Calculated properties

r2SCAN+rVV10 gives the reaction O-WCl4* + H2S → O-WCl3(SH)* + HCl (co-reactant's ligand exchange; following O-H* + WCl5 → O-WCl4* + HCl; the grafted W is bonded to one O and one OH of the surface) on OH-terminated α-cristobalite SiO₂(101), 4.9 single SiOH/nm² (A = 1.63 nm² per surface cell) (remark: the saddle may be that of another motion) a W-S distance at the transition state (a bond that the reaction forms) of 2.37 Å, a H-O distance at the transition state (a bond that the reaction forms) of 0.98 Å, a H-Cl distance at the transition state (a bond that the reaction forms) of 1.31 Å, a S-H distance at the transition state (a bond that the reaction breaks) of 2.25 Å, a O-H distance at the transition state (a bond that the reaction breaks) of 2.41 Å and a W-Cl distance at the transition state (a bond that the reaction breaks) of 2.69 Å.